Calculated properties

* a free-standing (111) film of 5 cation layers cut from polar orthorhombic (Pca21) Hf0.5Zr0.5O2, polar axis c, Hf and Zr in alternate planes, with 2 × (O replaced by 2 F) on each face per 45 Å² cell: r²SCAN+rVV10 (remark: not checked against measurements) Δd_1,2/d$_{bulk}$ (cation layers counted from the positive-polarization face) 0.8 %, Δd_2,3/d$_{bulk}$ (cation layers counted from the positive-polarization face) 0.6 %, Δd_3,4/d$_{bulk}$ (cation layers counted from the positive-polarization face) 0.7 %, Δd_4,5/d$_{bulk}$ (cation layers counted from the positive-polarization face) 1.1 %
* a free-standing (010) film of 6 cation layers cut from polar orthorhombic (Pca21) HfO2, polar axis c, with 2 HCl taken up on each face per 26 Å² cell: r²SCAN+rVV10 (remark: not checked against measurements) deviation of the cation interplanar spacing d_1,2 from its bulk value (planes indexed from the surface, averaged over the two film surfaces) -1.7 %, deviation of the cation interplanar spacing d_2,3 from its bulk value (planes indexed from the surface, averaged over the two film surfaces) 0.0 %, deviation of the cation interplanar spacing d_3,4 from its bulk value (planes indexed from the surface, averaged over the two film surfaces) -0.4 %
* substrate-free ZrO$_2$ film with a thickness of 6 cation layers, cut parallel to the (100) plane of the polar Pca21 crystal, polar axis c, with 2 HCl taken up on each face per 26 Å² cell: r²SCAN+rVV10 (remark: not checked against measurements) deviation of the cation interplanar spacing d_1,2 from its bulk value (planes indexed from the surface, averaged over the two film surfaces) 0.8 %, deviation of the cation interplanar spacing d_2,3 from its bulk value (planes indexed from the surface, averaged over the two film surfaces) 0.3 %, deviation of the cation interplanar spacing d_3,4 from its bulk value (planes indexed from the surface, averaged over the two film surfaces) 0.2 %